Calculated properties

Calculations on an O atom (bonded to 3 In and 1 Zn; 3.58 Å from the defect) at interstitial H (charge -1; as a hydroxyl; nearest metals Zn at 2.5 Å, In at 2.6 Å, In at 2.8 Å, In at 2.9 Å and In at 2.9 Å) in amorphous In-Zn-O with In:Zn = 5:1 with r2SCAN (remark: such values missed their lab check; a learned potential made the glass; it may ionize in a larger cell; metals trap two of the electrons, and in HSE06 such forms are almost never as stable as charge +1; includes a lasting rearrangement of the glass) yield a ¹⁷O quadrupole coupling C_Q (eQV_zz/h) of -2.03 MHz and an electric field gradient asymmetry parameter of 0.82.

With r2SCAN+rVV10, we obtain for the reaction Hf-O + HF → Hf-F + H-O of one molecule with one Hf-O bond in amorphous HfO2 (at one 2.17 Å bond picked as typical, with the attacked Hf bonded to 7 O, and the leaving O to 4 Hf at angles of 101°, 106° and 130° to the bond) (remark: a learned potential made the glass; other bonds change too; the molecule splits at another bond first; the attacked bond doesn't fully break) a ZPE correction to the reaction energy (from the gas-phase molecule and pristine glass) of 0.13 eV.

Calculations on gaseous Mo(MeCp)(CO)2⁻ (singlet, anion of: dicarbonyl(methylcyclopentadienyl)molybdenum) with ωB97X-D3(BJ) yield a Hirshfeld charge of the molybdenum atom of 0.26 e, a Hirshfeld partial charge of the methylcyclopentadienyl (MeCp) ligand of -0.44 e and a charge per CO ligand (Hirshfeld) of -0.41 e.

Calculations on gaseous Mo(EtCp)(NO)⁺ (cation of: (ethylcyclopentadienyl)(nitrosyl)molybdenum) with ωB97M-V//ωB97X-D3(BJ) (remark: spin-contaminated) yield a GS spin multiplicity of 2.

Calculations on the reaction Al(CH₃)₃Br* + TaBr₄* → Al(CH₃)₂Br* + Ta(CH₃)Br₄* on the Al-terminated Al₃Ta(110) surface with rev-vdW-DF2 (remark: this method puts whole depositions too far uphill) yield a ΔEr (each adsorbed species calculated separately) of 0.32 eV.

With rev-vdW-DF2, we obtain for the surface reaction CH₂CHCH_ads → CH₂CCH_ads + H_ads on single-crystal Cu(111) (remark: this method missed its lab check) an activation energy from the adsorbed reactant of 1.21 eV.

With r2SCAN+rVV10, we obtain for wurtzite GaN with Zn on 8.33% of the cation sites and Ti on 8.33% of the cation sites ((0001) film at +2% biaxial strain, one quasi-random Ga40Zn4Ti4N48 cell) an effective coordination number of Ga of 4.0, a mean bond length around Ga of 1.962 angstrom, an effective coordination number of Zn of 4.0, a mean bond length around Zn of 2.047 angstrom, an effective coordination number of Ti of 3.9 and a mean bond length around Ti of 1.942 angstrom.

With r2SCAN+rVV10, we obtain for benzene adsorbed on amorphous Si2N2O with 1.7 NH2, 3.4 OH and 3.4 NH per nm² (molecular adsorption, coverage 0.85 nm⁻²) (remark: not checked against measurements; one small patch, and a learned potential made the glass; the surface is metastable, as it has a lower form) an E_slab+ads − E_slab − E_ads,free of -0.49 eV.

With r2SCAN-D4//ωB97X-D3(BJ), we obtain for gaseous AlF2Cl (name: chlorodifluoroaluminium) (remark: this method's mean absolute error is over its lab check's limit) a vertical ionisation energy (VIE) of 12.46 eV.

Calculations on ABC-type thermal ALD of Ru on Ru(0001) (A = Ru(cod)(CO)₃, B = O₃, C = H₂) (doses: 10 Pa for 2 s then 100 Pa for 10 s then 100 Pa for 10 s, with 5 s purges, cod: 1,5-cyclooctadiene) with a mean-field microkinetic model on r2SCAN+rVV10//rev-vdW-DF2 (worse than guessing on published processes) (remark: this model missed its lab check; the model has no sink for the precursor's carbon, so any that stays limits growth; self-limited growth) yield a net growth per cycle (GPC) of Ru at 400 °C of 2.2 atoms/nm².

Calculations on a Si-on-C antisite in 4H-silicon carbide (4H polytype, charge +1, spin 1/2, on the quasi-cubic site of C, about C1 symmetry, nucleus: Si with 3 C at 1.85 to 1.88 Å and 1 Si at 2.20 Å, 2.2 Å from the atom with the most spin) with HSE06 (remark: the isotropic part lacks core polarization) yield a ²⁹Si principal hyperfine coupling constant (smallest in magnitude) of 14.6 MHz, a ²⁹Si A-tensor principal component of second-largest magnitude of 15.9 MHz and a ²⁹Si principal hyperfine coupling constant of largest magnitude of -29.0 MHz.

With r2SCAN, we obtain for an O atom (neighbours Ga at 1.82 Å (which has 3 O), Zn at 1.89 Å (4 O), In at 2.18 Å (6 O); 3.0 Å from the defect) at an O vacancy holding one H (charge 0; as H on metal; the missing O was bonded to 1 In, 1 Ga and 2 Zn; nearest metals Ga at 1.8 Å, Zn at 2.1 Å, In at 2.4 Å, Zn at 2.5 Å and Ga at 3.5 Å) in amorphous InGaZnO₄ generated with a cooling rate of 3 K/ps (remark: not checked against measurements; a learned potential made the glass; it may ionize in a larger cell; this form is never the stable one in HSE06) a ¹⁷O isotropic hyperfine coupling constant of -45.7 MHz, an oxygen-17 principal hyperfine parameter A of smallest magnitude of -33.3 MHz, an intermediate-magnitude principal value of the ¹⁷O hyperfine tensor of -33.8 MHz and a ¹⁷O hyperfine coupling Azz (largest-magnitude principal value) of -70.0 MHz.

With PBE0-D3(BJ)//ωB97X-D3(BJ), we obtain for the gas-phase reaction Ru(C2H5)Cp(CO) + Si(OH)(NH2)3 → RuH(OSi(NH2)3)(C2H5)Cp(CO) (second reactant: a molecular model of a silanol on nitride; surface modeled: silicon nitride) (remark: not checked against measurements) a ΔH‡ (298 K, singlet path, vs. separated reactants) of 83.2 kJ mol⁻¹.

Calculations on P21/c Hf₀.₅Zr₀.₅O₂ with 6.25% of the cations replaced by Sb, charge-balanced by O vacancies at 1.56% site concentration (zero external stress, random alloy modelled by one Hf₁₅Zr₁₅Sb₂O₆₃ SQS) with LDA (remark: not checked against measurements) yield a shortest lattice parameter of the pseudocubic cell of 5.077 angstrom, an intermediate axis length of the pseudocubic unit cell of 5.184 angstrom and a pseudocubic long-axis length of 5.238 angstrom.

Calculations on acetic acid adsorbed on amorphous Al2O3 with 7.2 OH per nm² (1.11 nm² cell) with r2SCAN+rVV10 (remark: not checked against measurements; includes a surface proton's move; one patch of a glass that a learned potential made; the slab has a lower form) yield an adsorption energy for molecular (undissociated) adsorption, negative if favorable of -1.50 eV.

With ωB97M-V/SMD//B3LYP-D4 with no outer waters, we obtain for the aqueous conversion of [ReO3(H3SiO4)(H2O)2] (distorted octahedral, singlet, ligand bound by 1 O, protonated at O ×3) to [ReO3(H3SiO4)] (tetrahedral, singlet, ligand bound by 1 O, protonated at O ×3) (balanced by liquid water; ligand, in any protonation state: silicate) (remark: not checked against measurements) a standard Gibbs energy change (ΔG°, 25 °C) of -26.2 kJ mol⁻¹.